Calculated properties

When an O atom (of a hydroxyl; neighbours Ga at 1.92 Å (which has 4 O), In at 2.17 Å (6 O), In at 2.46 Å (6 O); H at 0.998 Å; 1.0 Å from the defect) at interstitial H (charge +1; as a hydroxyl; nearest metals Ga at 2.5 Å, In at 2.6 Å, Ga at 2.6 Å, In at 2.7 Å and In at 2.8 Å) in amorphous In-Ga-Zn oxide (In:Ga:Zn = 3:2:1) is calculated with LAK with a full core hole on r²SCAN geometries (remark: such values missed their lab check; a learned potential made the glass), the oxygen K-edge absorption threshold shift ΔE relative to the same atom in the absence of the defect is 2.50 eV and the centre-of-gravity shift of the O K-edge absorption spectrum with respect to the same atom in the defect-free cell is 1.16 eV.

When an O atom (neighbours In at 2.08 Å (which has 5 O), In at 2.10 Å (4 O), In at 2.17 Å (6 O); 2.85 Å from the defect) at an O vacancy (charge 0; the missing O was bonded to 1 In, 1 Ga and 2 Zn; nearest metals Ga at 1.7 Å, Zn at 1.7 Å, In at 2.6 Å, Zn at 2.8 Å and Ga at 3.7 Å) in amorphous InGaZnO$_{4}$ quenched at 3 K/ps is calculated with r²SCAN with a full core hole (remark: such values missed their lab check; a learned potential made the glass), the oxygen K-edge absorption threshold shift ΔE relative to the same atom in the absence of the defect is -1.20 eV and the centre-of-gravity shift of the O K-edge absorption spectrum with respect to the same atom in the defect-free cell is 0.05 eV.

When an O atom (neighbours Zn at 1.91 Å (which has 4 O), Zn at 1.96 Å (3 O), Zn at 2.03 Å (4 O), In at 2.16 Å (5 O); 2.51 Å from the defect) at an O vacancy (charge 0; the missing O was bonded to 1 In and 3 Zn; nearest metals Zn at 1.7 Å, Zn at 1.7 Å, Zn at 1.7 Å, In at 2.5 Å and In at 3.4 Å) in amorphous indium zinc oxide with an atomic In:Zn ratio of 1:5 is calculated with LAK with a full core hole on r²SCAN geometries (remark: such values missed their lab check; a learned potential made the glass), the oxygen K-edge absorption threshold shift ΔE relative to the same atom in the absence of the defect is -0.41 eV and the centre-of-gravity shift of the O K-edge absorption spectrum with respect to the same atom in the defect-free cell is -0.17 eV.

We ran LAK with a full core hole on r²SCAN geometries on an O atom (neighbours Ga at 1.81 Å (which has 4 O), Ga at 1.89 Å (6 O), In at 2.03 Å (5 O); 2.52 Å from the defect) at an O vacancy (charge 0; the missing O was bonded to 2 In and 2 Ga; nearest metals Ga at 1.8 Å, In at 1.8 Å, Ga at 2.2 Å, In at 2.8 Å and Ga at 3.5 Å) in amorphous indium gallium oxide with an atomic In:Ga ratio of 1:2 (remark: such values missed their lab check; a learned potential made the glass; includes a lasting rearrangement of the glass) and found that its oxygen K-edge absorption threshold shift ΔE relative to the same atom in the absence of the defect is 0.00 eV and its centre-of-gravity shift of the O K-edge absorption spectrum with respect to the same atom in the defect-free cell is -0.07 eV.